metal-ferroelectric-metal stack of (001)-oriented Pca2_1 Hf₀.₅Zr₀.₅O₂ and Si-terminated CoSi₂(001) at zero bias, 8 cation planes thick, ordered alloy, fluorite-type CoSi2 strained to fit the film, abrupt single-domain model, polarization counted from cubic fluorite, with 1/2 N added for each outermost cation at its top interface, polarized toward the top interface, at the interface that the polarization points away from by r2SCAN+rVV10 (remark: not checked against measurements; the electrode is strained by up to 5.1%) => areal density of contacts from the film's O to the electrode's Si 7.6 per nm², shortest length of contacts from the film's O to the electrode's Si 1.68 Å, mean length of contacts from the film's O to the electrode's Si 1.68 Å, areal density of contacts from the film's Zr to the electrode's Si 11.4 per nm², shortest length of contacts from the film's Zr to the electrode's Si 3.13 Å, mean length of contacts from the film's Zr to the electrode's Si 3.30 Å